At the optB88-vdW on rev-vdW-DF2 geometries level, an ordered monolayer of the phosphonic acid C10H6F17O3P (R-PO(OH)2 → RPO3* + H2, R = 1H,1H,2H,2H-perfluorodecyl) on bare Cu(100) (3.16 molecules per nm², 1 per cell) (remark: not checked against measurements; noisy by about 0.05 eV) shows a surface work function prior to functionalisation of 4.85 eV.